When a surface Zr atom (bonded to 6 O, and to O of the adsorbate; 1.6 Å below the adsorbate-free surface's top heavy atom; one of 2 alike) beside the adsorbed product of the step O-H* + MoO2Cl2 → O-MoO2Cl* + HCl on hydroxyl-covered monoclinic ZrO2(-111) with a bridging OH density of 4.5 × 10¹⁴ cm⁻² (surface coverage 0.75 nm⁻²) is calculated with r2SCAN on r2SCAN+rVV10 geometries (remark: the product may have lower forms), the Bader charge of Zr (ground state) is 2.67 e, the Bader charge of Zr (with the core hole, counting its charge) is 2.72 e and the range of the initial-state Zr 3d5/2 shifts over the like atoms (highest less lowest) is 0.12 eV.